formula & space group & theory & remark & excess enthalpy over a mechanical mixture of P4/mmm CsAlF$_4$ and P4/mmm CsGaF$_4$ [meV atom⁻¹] \\
\hline
Cs$_2$AlGaF$_8$ & I4/mmm, No. 139 & LDA & doubtful: it includes the strain energy of another functional's geometry & 0.992 \\